Calculated properties

Al2O3 on GaN(0001), Al atom (bonded to 5 O at 1.81 to 1.98 Å; 2.3 Å from the defect's centre; 2.2 Å into the amorphous Al2O3 from the interface at the Ga face (0001) of GaN) at an O vacancy (charge +2; 1.1 Å into the amorphous Al2O3 from the interface at the Ga face (0001) of GaN) in a stack / r2SCAN ΔSCF on HSE06 geometries (remark: atoms' shifts narrowly missed their lab check; one small model of the interface; the glass has partly ordered; includes a wider rearrangement of the stack; the frozen core made Al's shifts 12% off in test molecules) / core-level Al 2p binding-energy shift (relative to the same atom without the defect): 0.53 eV
Al2O3/Si(001) interface, Al atom (bonded to 5 O at 1.82 to 1.92 Å; 1.9 Å from the defect's centre; 4.9 Å into the amorphous Al2O3 from the interface) at an O vacancy (charge +2; 4.3 Å into the amorphous Al2O3 from the interface) in a stack / PBEsol ΔSCF on HSE06 geometries (remark: atoms' shifts narrowly missed their lab check; one small model of the interface; includes a wider rearrangement of the stack; an unsure alignment; the frozen core made Al's shifts 12% off in test molecules) / core-level Al 2p binding-energy shift (relative to the mean line inside the amorphous Al2O3 without the defect): 0.27 eV / initial-state part of the Al 2p shift (relative to the mean line inside the amorphous Al2O3 without the defect): 0.41 eV / final-state (screening) part of the Al 2p shift (relative to the mean line inside the amorphous Al2O3 without the defect): -0.14 eV
epitaxial Al0.25Ga0.75As constrained to the in-plane lattice of its GaAs(001) substrate, Al atom (bonded to 1 Ga at 2.39 Å and 3 As at 2.46 to 2.47 Å; bonded to the added Ga; 3.5 Å into the Al0.25Ga0.75As from the interface) at Ga on As's site (charge -2; 5.0 Å into the Al0.25Ga0.75As from the interface) in a stack / HSE06 ΔSCF (remark: atoms' shifts narrowly missed their lab check; one small model of the interface; the alloy is an ordered stand-in; the frozen core made Al's shifts 12% off in test molecules) / core-level Al 2p binding-energy shift (relative to the mean line inside the Al0.25Ga0.75As without the defect): -1.37 eV
α-alumina, Cl–Y complex (ClO–YAl), charge +1, atom: Al with 5 O at 1.78 to 2.01 Å and 1 Cl at 2.14 Å, 2.1 Å from the defect / HSE06 ΔSCF on r2SCAN geometries (remark: such values missed their lab check, which had only other elements) / core-level Al 2p binding-energy shift (relative to the perfect crystal): 0.38 eV
bilayer of a-Al2O3 on top of a-In3GaZn2O8, Al atom (bonded to 4 O at 1.73 to 1.85 Å; 2.5 Å from the defect's centre; 5.1 Å into the amorphous Al2O3 from the interface) at an O vacancy with added F (charge +1; 5.1 Å into the amorphous Al2O3 from the interface) in a stack / PBEsol ΔSCF on HSE06 geometries (remark: atoms' shifts narrowly missed their lab check; one small model of the interface; the frozen core made Al's shifts 12% off in test molecules) / core-level Al 2p binding-energy shift (relative to the mean line inside the amorphous Al2O3 without the defect): 0.46 eV / initial-state part of the Al 2p shift (relative to the mean line inside the amorphous Al2O3 without the defect): 0.37 eV / final-state (screening) part of the Al 2p shift (relative to the mean line inside the amorphous Al2O3 without the defect): 0.09 eV
rhombohedral lanthanum aluminate, Ti on the Al site (TiAl), charge +1, atom: Al with 6 O at 1.88 to 1.91 Å, 3.8 Å from the defect / r2SCAN ΔSCF (remark: such values missed their lab check, which had only other elements) / core-level Al 2p binding-energy shift (relative to the perfect crystal): 0.09 eV / initial-state part of the Al 2p shift (relative to the perfect crystal): 0.11 eV / final-state (screening) part of the Al 2p shift (relative to the perfect crystal): -0.02 eV
bilayer of a-Al2O3 on top of a-SiO2, Al atom (bonded to 4 O at 1.71 to 1.86 Å; 2.8 Å from the defect's centre; 0.7 Å into the amorphous Al2O3 from the interface) at an O vacancy (charge +2; 0.5 Å into the amorphous Al2O3 from the interface) in a stack / r2SCAN ΔSCF on HSE06 geometries (remark: atoms' shifts narrowly missed their lab check; one small model of the interface; includes a wider rearrangement of the stack; the frozen core made Al's shifts 12% off in test molecules) / core-level Al 2p binding-energy shift (relative to the same atom without the defect): 1.27 eV
AlN (aluminum nitride), Y–H complex (Y(Al)–H(i)), charge +1, atom: Al with 4 N at 1.85 to 1.98 Å, 2.1 Å from the defect / r2SCAN ΔSCF (remark: such values missed their lab check, which had only other elements) / core-level Al 2p binding-energy shift (relative to the perfect crystal): 0.86 eV / initial-state part of the Al 2p shift (relative to the perfect crystal): 0.88 eV / final-state (screening) part of the Al 2p shift (relative to the perfect crystal): -0.02 eV
hafnon (hafnium silicate), Al–Si complex (AlSi–SiHf), charge -1, atom: Al with 4 O at 1.74 to 1.78 Å, part of the defect / HSE06 ΔSCF on r2SCAN geometries (remark: such values missed their lab check, which had only other elements) / core-level Al 2p binding-energy shift (relative to Al on Si's site at charge -1): 0.70 eV
Al0.25Ga0.75N capped with Si3N4 on its polar surfaces, Al atom (bonded to 4 N at 1.85 to 1.95 Å; 4.3 Å from the defect's centre; 1.3 Å into the Al0.25Ga0.75N from the interface at the N face (000-1) of Al0.25Ga0.75N) at interstitial H (charge +1; 5.1 Å into the Al0.25Ga0.75N from the interface at the N face (000-1) of Al0.25Ga0.75N) in a stack / PBEsol ΔSCF on HSE06 geometries (remark: atoms' shifts narrowly missed their lab check; one small model of the interface; the frozen core made Al's shifts 12% off in test molecules) / core-level Al 2p binding-energy shift (relative to the mean line inside the Al0.25Ga0.75N without the defect): 0.78 eV / initial-state part of the Al 2p shift (relative to the mean line inside the Al0.25Ga0.75N without the defect): 0.72 eV / final-state (screening) part of the Al 2p shift (relative to the mean line inside the Al0.25Ga0.75N without the defect): 0.06 eV
bilayer of a-Al2O3 on top of a-InGaZnO4, Al atom (bonded to 4 O at 1.73 to 1.79 Å; 2.3 Å from the defect's centre; 3.4 Å into the amorphous Al2O3 from the interface) at an O vacancy with added H (charge +3; 3.4 Å into the amorphous Al2O3 from the interface) in a stack / r2SCAN ΔSCF on HSE06 geometries (remark: atoms' shifts narrowly missed their lab check; one small model of the interface; includes a wider rearrangement of the stack; atoms move off their sites; the passivant doesn't stay bonded at the defect; the frozen core made Al's shifts 12% off in test molecules) / core-level Al 2p binding-energy shift (relative to the same atom without the defect): 0.75 eV
Mo(110)/a-Al2O3/Mo(110), Al atom (bonded to 4 O at 1.83 to 2.01 Å and 2 Mo at 2.80 to 3.14 Å; 2.4 Å into the amorphous Al2O3 from the electrode's outer plane) in a stack / r2SCAN ΔSCF (remark: atoms' shifts narrowly missed their lab check; one small model of the interface; the stack has a lower, rebuilt form; the shift's zero is unsure by a few tenths of an eV; the frozen core made Al's shifts 12% off in test molecules) / core-level Al 2p binding-energy shift (relative to the mean line 3 to 5.5 Å from the metal in the amorphous Al2O3): -1.12 eV